PBEsol run on TiFeCoSn (space group F-43m), (110) surface, 6.3 Å film (remark: doubtful) finished: work function φ = 4.46 eV
r2SCAN run on β-PbO2 (space group P42/mnm), (110)-oriented surface, slab thickness = 7.1 Å finished: theoretical min. direct gap = 0.662 eV
r2SCAN run on PtAuAl4 (space group P4/mmm), Pb substituting for Al, 1 in 16 (remark: doubtful) finished: energy of substitution = 1.78 eV
MACE-MPA-0 (machine-learned potential) run on In3Ga3Al2P8 (space group P-4), neutral Ga-on-In antisite (site 2 of 2), 32-atom cell, from the pure elements finished: defect formation energy = -0.31 eV
r2SCAN run on L12 Ni3Sn (space group Pm-3m), Ta substituting for Sn, 1 in 8 finished: energy of substitution = -1.03 eV
MS1 run on triclinic sodium lead chloride (Na3Pb2Cl8) (space group P-1) finished: average DOS within approximately ±0.4 eV of the Fermi level = 0.284 states/eV per atom
WC run on monoclinic copper cadmium indium selenide (Cu2CdIn2Se5) (space group Cm), (010)-oriented surface, slab thickness = 6.2 Å (remark: doubtful: it includes the strain energy of another functional's geometry) finished: surface energy per unit area = 0.56 J m⁻²
SevenNet-0 (machine-learned potential) run on GeSi2 (space group P21/m), (100) surface, 11.0 Å film, hydrogen-capped finished: E_surf with the bulk solid and H2 molecules as reference states = 0.467 J m⁻²